First-principles data

5-layer stack of WSe2 in AbA CaC AbA BaB AbA stacking, stacking written from the bottom layer up, anion sites capitalized by rev-vdW-DF2 with spin-orbit coupling (remark: not checked against measurements) -> absolute Γ-point VBM position (referenced to the vacuum above) -5.047 eV, layer-resolved VBM weight (layer 1, numbered bottom to top) 4 %, layer-resolved VBM weight (layer 2, numbered bottom to top) 18 %, layer-resolved VBM weight (layer 3, numbered bottom to top) 38 %, layer-resolved VBM weight (layer 4, numbered bottom to top) 32 %, layer-resolved VBM weight (layer 5, numbered bottom to top) 7 %
reaction Co(tmeda)* → Co(CH3N(CH3)CH2CHN(CH3)CH3)* + H* on Si-terminated CoSi2(111), tmeda: tetramethylethylenediamine by harmonic transition-state theory on RPBE//rev-vdW-DF2 (remark: the barrier may be too low, as DFT didn't follow the whole path) -> lg(k_fwd/s⁻¹) at 200 °C 4.6, lg(k_fwd/s⁻¹) at 300 °C 6.2, lg(k_fwd/s⁻¹) at 400 °C 7.3, base-10 logarithm of the per-site reverse rate constant in s⁻¹ at 300 °C and unit coverages 5.0
amorphous HfO2 on an amorphous InGa3Zn2O8 substrate, mean line of the regular In atoms inside the amorphous InGa3Zn2O8 in a stack by HSE06 ΔSCF (remark: one small model of the interface) -> solid-minus-gas difference in indium 3d binding energy, taken from the top of the valence band of amorphous InGa3Zn2O8 for the solid and from the vacuum level for InCl3 gas -11.18 eV
clean GaAs(001)-β2(2×4), reaction PH3(g) → PH2* + H* (dissociative adsorption; PH2 goes to the Ga atom and H to the As atom) at a threefold atom at the trench's edge and the dimer atom that it bears (bare Ga and bare As), 2.55 nm² cell by transition-state theory on RPBE//r2SCAN+rVV10 (remark: r2SCAN+rVV10 missed its lab check on barriers) -> log rate (base 10, s⁻¹ per free site) with the gas at 1 Torr as the initial state, at 400 °C -4.6, log rate (base 10, s⁻¹ per free site) with the gas at 1 Torr as the initial state, at 550 °C -3.2, log rate (base 10, s⁻¹ per free site) with the gas at 1 Torr as the initial state, at 700 °C -2.3
aqueous half-reaction [RuF3(OH)(H2O)2] + e⁻ ⇌ [RuF3(OH)(H2O)2]⁻ by LC-ωPBE-D3(BJ)/SMD//B3LYP-D4 with no outer waters and a literature proton hydration energy (remark: the same calculation in ωB97M-V/SMD missed its lab check; the method's mean absolute error on like measurements is 0.44 V) -> standard reduction potential E° versus the standard hydrogen electrode 0.36 V
gaseous MoMeF, name: fluoro(methyl)molybdenum by ωB97M-V//ωB97X-D3(BJ) -> weight of Mo-centered 4d orbitals in the vertical-ionization hole orbital 46 %, weight of Mo-centered 5s orbitals in the vertical-ionization hole orbital 39 %, weight of C-centered 2p orbitals in the vertical-ionization hole orbital 5 %, vacated-MO fraction outside the free atoms' occupied AO shells (vertical ionization) 5 %, RMS radius of the orbital vacated by vertical ionization 1.6 angstrom
two H trapped at one O vacancy in amorphous In–Ga–Zn–O with an In:Ga:Zn cation ratio of 1:3:6, mean value over the sites by HISS + transition-state theory with r2SCAN prefactors (remark: a learned potential made the glass; not checked against measurements) -> log10 of the lowest-barrier reaction rate (per second) from two H on metals to one H on metal and a hydroxyl at 100 °C in charge state 0 -4.6, log10 of the lowest-barrier reaction rate (per second) from two H on metals to one H on metal and a hydroxyl at 250 °C in charge state 0 0.4, log10 of the lowest-barrier reaction rate (per second) from two H on metals to one H on metal and a hydroxyl at 400 °C in charge state 0 3.3
clean Si(001)-(2×1) with rebonded SB steps, reaction GeCl2(g) → GeCl2* (addition to dangling bonds; the Ge atom bridges the two sites) at the two atoms of the upper terrace's last dimer (bare Si and bare Si), A = 4.73 nm² per surface cell by RPBE//r2SCAN+rVV10 (remark: r2SCAN+rVV10 missed its lab check on barriers; a lower path may exist; a structure isn't fully relaxed; other bonds change too; the steps were kept buckled, though a level form with spins is lower in some methods) -> activation barrier from the start of the path 0.64 eV
alpha-Al2O3, O_i–O_i complex, charge -1, spin 1/2, about C1 symmetry, nucleus: Al with 6 O at 1.84 to 2.04 Å, 1.85 Å from the atom with the most spin by hybrid DFT (HSE06) (remark: this charge is never the stable one; the isotropic part lacks core polarization) -> principal ²⁷Al hyperfine coupling of smallest magnitude -27.3 MHz, intermediate-magnitude principal component of A(²⁷Al) -27.8 MHz, principal ²⁷Al hyperfine coupling of largest magnitude -30.2 MHz
gaseous GaH(OH)2, name: hydridodihydroxogallium by CCSD(T)//ωB97X-D3(BJ) (remark: not checked against measurements) -> ionization energy without geometry relaxation 11.58 eV, IE_ad 10.77 eV, AEA 0.21 eV, vertical detachment energy (VDE) of the anion 1.29 eV
ZrCl4 adsorbed on amorphous SiO2 with 2.1 OSiMe3 and 2.1 OH per nm², molecular adsorption, coverage 0.69 nm⁻² by HSE06-D3//r2SCAN+rVV10 (remark: not checked against measurements; distant slab atoms move, so it may depend on the cell's size; one small patch, and a learned potential made the glass; the surface is metastable, as it has a lower form) -> adsorption energy E_ads (negative = exothermic) -1.52 eV
dissociation of adsorbed HCO into adsorbed CH and an adsorbed O atom on Ni-terminated δ-Ni2Si(100) (axes b < a < c) by rev-vdW-DF2 (remark: this method missed its lab check) -> reaction barrier measured from the adsorbed reactant 1.04 eV
reaction of adsorbed Al(CH3) with adsorbed H to form adsorbed Al and adsorbed CH4 on Mo(110) by rev-vdW-DF2 (remark: this method missed its lab check; only an estimate, as no saddle converged) -> energy barrier measured from the isolated adsorbed reactants 1.31 eV
gas-phase reaction GeCl3(NEtMe) → GeCl3(NHMe) + C2H4 by transition-state theory on CCSD(T)//PBE0-D3(BJ) (remark: not checked against measurements) -> log10[k∞(200 °C)/s⁻¹] -20.0, log10[k∞(300 °C)/s⁻¹] -14.2, log10[k∞(400 °C)/s⁻¹] -10.0
zinc-blende ZnS (F-43m), P_S defect, lowest formation energy configuration for each q by DD-r2SCAN (remark: not checked against measurements) -> Ω_rel for q = -1 with EF at the valence-band maximum 1.9 Å^3, ΔV_rel (q = -1, EF = EC) -8.0 Å^3, rate of change of the formation energy with equibiaxial tensile strain in (001), charge -1, Fermi level at the top of the valence band -8 meV/%, first derivative of the defect formation energy with respect to tensile strain, [110] uniaxial stress, q = -1, Fermi level pinned at the top of the valence band -4 meV/%
amorphous indium gallium zinc oxide with an atomic ratio of In:Ga:Zn = 2:1:1, O atom (bonded to 2 In and 1 Zn; 2.81 Å from the defect) at an O vacancy (charge +2; the missing O was bonded to 2 In and 1 Zn; nearest metals In at 2.2 Å, Zn at 2.4 Å, In at 2.4 Å, In at 3.1 Å and Zn at 3.2 Å) by DFT (r2SCAN) (remark: such values missed their lab check; a learned potential made the glass) -> electric quadrupole coupling constant C_Q of the O-17 nucleus 3.02 MHz, asymmetry parameter of the nuclear quadrupole interaction 0.70
the gas-phase reaction Hf(CH3)2Cp2 + SiH(NH2)3 → HfH(CH3)Cp2 + Si(CH3)(NH2)3, second reactant: a molecular model of a hydride on nitride; surface modeled: silicon nitride by transition-state theory with Eckart tunneling on ωB97M-V//ωB97X-D3(BJ) (remark: not checked against measurements) -> base-10 logarithm of the limiting high-pressure rate constant k∞ in cm³ molecule⁻¹ s⁻¹ at 100 °C -28.5, base-10 logarithm of the limiting high-pressure rate constant k∞ in cm³ molecule⁻¹ s⁻¹ at 200 °C -26.2, base-10 logarithm of the limiting high-pressure rate constant k∞ in cm³ molecule⁻¹ s⁻¹ at 300 °C -24.7, base-10 logarithm of the limiting high-pressure rate constant k∞ in cm³ molecule⁻¹ s⁻¹ at 400 °C -23.6
Mg-doped wurtzite ZnO with Mg on 33.3% of cation sites, film orientation (0001), biaxial strain +3%, one Zn32Mg16O48 SQS, switching path: uniform, via layered hexagonal by DFT-PBEsol (remark: the same calculation in r2SCAN+rVV10 missed its lab check; real films switch at far lower fields) -> intrinsic Ec from the steepest slope of the path (forward) 9.7 MV/cm, intrinsic coercive field from max. dE/dP along the path, backward switching 9.7 MV/cm
amorphous In-Ga-O with In:Ga = 1:5, O atom (bonded to 3 Ga; 3.83 Å from the defect) at an O vacancy (charge +2; the missing O was bonded to 3 Ga; nearest metals Ga at 2.0 Å, Ga at 2.2 Å, Ga at 2.3 Å, Ga at 3.2 Å and Ga at 3.9 Å) by DFT (r2SCAN) (remark: such values missed their lab check; a learned potential made the glass) -> electric quadrupole coupling constant C_Q of the O-17 nucleus 5.20 MHz, asymmetry parameter of the nuclear quadrupole interaction 0.20
Σ7 (111) twist grain boundary in rock-salt TiN by DFT (r2SCAN) (remark: not checked against measurements) -> work of separation (W_sep) 4.43 J/m²
amorphous indium gallium zinc oxide with an atomic ratio of In:Ga:Zn = 1:1:2, O atom (bonded to 1 In, 1 Ga and 1 Zn; 3.25 Å from the defect) at an O vacancy (charge +2; the missing O was bonded to 1 In, 1 Ga and 2 Zn; nearest metals Zn at 2.4 Å, In at 2.5 Å, Zn at 2.7 Å, Zn at 2.9 Å and Ga at 3.0 Å) by DFT (r2SCAN) (remark: such values missed their lab check; a learned potential made the glass; includes a lasting rearrangement of the glass) -> electric quadrupole coupling constant C_Q of the O-17 nucleus 4.30 MHz, asymmetry parameter of the nuclear quadrupole interaction 0.34
the reaction C2* → 2 C* on Si-terminated Mo3Si(110) by harmonic transition-state theory on optB88-vdW//rev-vdW-DF2 (remark: the same calculation in rev-vdW-DF2 missed its lab check on barriers) -> lg(k_fwd/s⁻¹) at 200 °C -5.4, lg(k_fwd/s⁻¹) at 300 °C -2.2, lg(k_fwd/s⁻¹) at 400 °C 0.1, base-10 logarithm of the per-site reverse rate constant in s⁻¹ at 300 °C and unit coverages 10.0
monoclinic HfO2, O_i–O_i complex, charge -1, spin 1/2, about C1 symmetry, nucleus: O with 2 O at 2.01 to 2.27 Å and 3 Hf at 2.09 to 2.36 Å, part of the defect and with the most spin by hybrid DFT (HSE06) (remark: this charge is never the stable one) -> ¹⁷O isotropic hyperfine coupling constant -57.8 MHz, electron–nuclear dipolar coupling constant T for ¹⁷O (A∥ = A_iso + 2T) -93.3 MHz, nuclear quadrupole coupling constant of ¹⁷O -8.07 MHz, nuclear quadrupole coupling asymmetry η 0.27, Voronoi spin population of the atom 0.566 electrons, spin-up minus spin-down s occupation in the atom's PAW sphere 0.011 electrons
amorphous In-Ga-Zn oxide (In:Ga:Zn = 2:1:3), O atom (bonded to 1 In and 3 Zn; 2.47 Å from the defect) at an O vacancy (charge +2; the missing O was bonded to 1 In, 1 Ga and 2 Zn; nearest metals Zn at 2.1 Å, Zn at 2.2 Å, In at 2.4 Å, Ga at 2.5 Å and In at 3.0 Å) by HSE06 on r2SCAN geometries (remark: such values missed their lab check; a learned potential made the glass) -> electric quadrupole coupling constant C_Q of the O-17 nucleus 1.30 MHz
monoclinic ZrO2, Sn_Zr defect, in the q = -2 charge state by DFT (r2SCAN) (remark: such values missed their lab check, which had only other elements) -> Zr 3d binding energy shift relative to defect-free bulk in the initial-state approximation (single atom 3.3 Å from the defect centre) -0.43 eV, average initial-state Zr 3d core-level shift (CLS, binding-energy scale) from pristine bulk for 2 atoms in the shell 3.5 Å from the defect center, lower in value of the shell's 2 environments -0.45 eV, initial-state Zr 3d core-level binding energy shift relative to the pristine crystal, averaged over 2 atoms at 3.5 Å from the defect center (higher value of 2 inequivalent site types at that distance) -0.35 eV, mean initial-state Zr 3d binding energy shift of 2 atoms at 3.6 Å from the defect centre, relative to the pristine crystal -0.40 eV, Zr 3d binding energy shift relative to defect-free bulk in the initial-state approximation (single atom 3.9 Å from the defect centre) -0.48 eV
amorphous indium gallium zinc oxide with an atomic ratio of In:Ga:Zn = 2:1:2, O atom (bonded to 1 In and 2 Ga at 1.84 to 2.38 Å), melt-quench model no. 4, without defects by DFT (r2SCAN) (remark: such values missed their lab check; a learned potential made the glass) -> electric quadrupole coupling constant C_Q of the O-17 nucleus 3.07 MHz, asymmetry parameter of the nuclear quadrupole interaction 0.76
SrCu2Si2 (I4/mmm), (001) top surface, current in that plane and perpendicular to [100], single crystal with fully diffuse surfaces by r2SCAN + a Boltzmann size-effect model (remark: not checked against measurements; its bulk resistivity comes from a calculation that missed its lab check) -> ρ(295 K) of a square wire, w = h = 5 nm 42.5 uOhm cm, ρ(295 K) of a square wire, w = h = 10 nm 26.6 uOhm cm, ρ(295 K) of a square wire, w = h = 20 nm 18.6 uOhm cm
clean Ru(0001), reaction Ru(dmbd)(CO)3 → Ru(dmbd)(CO)2* + CO* (Ru(dmbd)(CO)3 = tricarbonyl(2,3-dimethylbutadiene)ruthenium) at a full inhibitor layer of (dimethylamino)trimethylsilane (bound by SiMe3(NMe2) → SiC5H14N* + ½ H2; 1.9 per nm²), less one molecule per cell,, lateral cell area 1.57 nm², under 10 Pa of gas by transition-state theory on optB88-vdW//r2SCAN+rVV10 (remark: not checked against measurements; from a constrained structure, not a true saddle; with estimated vibrations) -> Arrhenius activation energy of the reaction from the adsorbed state at 250 °C 0.15 eV, log k (base 10, k in s⁻¹) for the surface reaction from the adsorbed state at 250 °C 11.6, log10 of the reverse rate constant in s⁻¹ at 250 °C 8.5, log10 of the one-way (forward) rate per site in s⁻¹ at 250 °C, with no reverse reaction 4.1
AlN(0001) with OH and H2O coadsorbed in a 3:1 ratio and occupying all top-layer Al sites, band of the Al-O stretch of OH bonded to Al (mixed with the motion of the slab's own bonds; 8 modes per cell), in-plane cell area of 1.0 nm² by rev-vdW-DF2 (remark: the slab has an unscreened polarization field) -> intensity-weighted average harmonic wavenumber 681 1/cm
glassy phosphosilicate network of composition Si32P4O74 with 0.125 P atoms per Si, reaction P=O + NH3 → P(NH2)-OH of one molecule with one P=O bond, at one 1.45 Å bond picked for a low transition state, with the attacked P bonded to 4 O, and the double bond's O to 1 P, with the molecule beside it, before it reacts by r2SCAN+rVV10 (remark: the glass is a bond-switching model; other bonds change too) -> Bader charge on the attacked P atom 3.78 e, AIM charge on the O of the double bond -1.48 e, Bader charge on the N atom of the molecule -1.37 e, net atomic charge of the transferred H from Bader analysis 0.45 e
Al at the Cu(111)/TaN(0001) coincidence interface with N-terminated WC-type TaN, most energetically favourable site, 1 impurity atom per 0.66 nm², cell matching 4:3, misorientation 30°, strain on TaN -0.6%/-0.6% by DFT (r2SCAN) (remark: an idealized interface, with no sites tried inside the TaN) -> nearest N neighbour distance from the Al solute 1.95 angstrom, nearest Cu neighbour distance from the Al solute 2.53 angstrom, Al solute charge from Bader analysis 2.09 e, Hirshfeld-projected local moment on the Al impurity atom 0.00 μ_B, atomic volume of the Al solute (Voronoi) 10.7 Å^3
fragmentation of an isolated Si(SiH3)Cl2 molecule into SiCl2⁻ and SiH3 upon electron attachment by B2GP-PLYP-D3(BJ)//ωB97X-D3(BJ) (remark: not checked against measurements) -> 0 K thermochemical threshold energy 0.41 eV